Compound	Symmetry	System	Functional	Remark	Result
Sc5PS4	Immm	(010) surface, 10.3 Å film	r²SCAN	-	mean nearest-neighbour distance 2.531 Å; distance between the top and bottom atomic planes of the slab 8.113 Å; shortest interatomic contact 2.448 Å
CuAl2-type FeGe2	-	Re-for-Ge substitution, site fraction 1/16	GGA-PBEsol	-	average DOS within approximately ±0.4 eV of the Fermi level 0.650 states/eV per atom; spin polarisation near the Fermi level -25.41 %; net μ_spin per cell 7.655 μ_B; maximum spin magnetic moment on a single atom 1.303 μ_B
monoclinic InGa6Sb7	Cm	neutral Ga vacancy defect (site 4 of 6), 42-site supercell, all Δμ = 0 relative to the elemental phases	r²SCAN	doubtful	defect formation enthalpy ΔHf 2.42 eV
tetragonal BaPd2InGe(1 0 0) surface	P4/nmm	9.0 Å slab	PBEsol+DMFT	-	calculated energy gap 0.00 eV
monoclinic Zr2TaSe2S3Te	Cm	-	MACE-MPA-0 (machine-learned potential)	doubtful: it includes the strain energy of another functional's geometry	formation enthalpy -1.17 eV per atom
Mg2YNi	-	(001) thin film, roughly 12 angstroms thick, using the ordered phase's crystallographic axes, outermost magnesium atoms replaced by zinc	GGA-PBEsol	-	mean nearest-neighbour distance 2.641 Å; thickness t measured between outermost atomic centres 10.47 Å; shortest interatomic distance between a substituted site and the remainder of the film 2.408 Å
tetragonal Y4ScS5	I4/mmm	neutral S vacancy defect (next to 1 Sc and 5 Y), 50-site supercell, all Δμ = 0 relative to the elemental phases	GGA-PBEsol	-	defect formation enthalpy ΔHf 4.13 eV
orthorhombic Y6Au5Sn(0 1 0) surface	Cmmm	15.2 Å slab	HISS	doubtful: it includes the strain energy of another functional's geometry	surface formation energy 1.04 J/m²
monoclinic Mg2Pd4Sn3(1 1 0) surface	C2/m	7.8 Å slab	GGA-PBEsol	-	work function Φ 3.90 eV
hexagonal LuTeH(11-20) surface	P-6m2	3.9 Å slab	r²SCAN	-	IP 5.87 eV
monoclinic Ge5Si2C	Pm	Sb-for-Ge substitution (site 3 of 5), site fraction 1/20	r²SCAN	-	average DOS within approximately ±0.4 eV of the Fermi level 0.102 states/eV per atom
orthorhombic Au2GeSb(1 0 0) surface	Pmmn	12.5 Å slab	rev-vdW-DF2	-	work function Φ 4.68 eV
BaSr3S4	P4/mmm	(110) surface, 15.2 Å film	r²SCAN+D3(BJ)	-	IP 4.50 eV
C15 TaV2	Fd-3m	-	AM05	-	average DOS within approximately ±0.4 eV of the Fermi level 1.387 states/eV per atom
TaPd2	Immm	Sn substituting for Pd, 1 in 18	HISS	-	average DOS within approximately ±0.4 eV of the Fermi level 0.395 states/eV per atom
tetragonal IrRh8(0 0 1) surface	I4/mmm	7.6 Å slab	mTASK	-	average DOS within approximately ±0.2 eV of the Fermi level 1.744 states/eV per atom
monoclinic In3GaAl4N8	Cm	neutral antisite Al on the In sublattice (site 3 of 3), 32-atom host supercell	HSE06	-	calculated largest gap near EF 2.721 eV; calculated energy separation between the highest filled and lowest empty states 2.721 eV
V3Co	Pm-3n	Cr substituting for V, 1 in 24	HSE06	-	substitution energy 1.68 eV
monoclinic Sr2Sc2O5(1 1 0) surface	C2/m	7.7 Å slab	GGA-PBEsol	-	surface formation energy 1.06 J/m²
orthorhombic NaAcPb2SeS3	Imm2	-	GGA-PBEsol	-	direction-averaged hole mass mh (harmonic mean) 0.488 m_0; energy relative to the composition-weighted average of NaAcPb2S4 and NaAcPb2Se4 in their I-4m2 forms 16.41 meV/atom
rhombohedral Ga7P4As2Sb	R3m	Mg-for-Ga substitution (site 3 of 7), site fraction 1/21	GGA-PBEsol	doubtful: it relaxed to a cell whose proportions differ from the given one's by over 8%	substitution energy 0.01 eV
tetragonal ZrTiPd(1 0 0) surface	P4/nmm	7.9 Å slab	BEEF-vdW	-	work function Φ 3.81 eV
orthorhombic CsRbAu2(1 1 0) surface	Amm2	12.1 Å slab	N12	doubtful: it includes the strain energy of another functional's geometry	surface formation energy 0.10 J/m²
InGaAl2N4	C2/m	(010) surface, 7.5 Å film	HSE06	-	IP 4.86 eV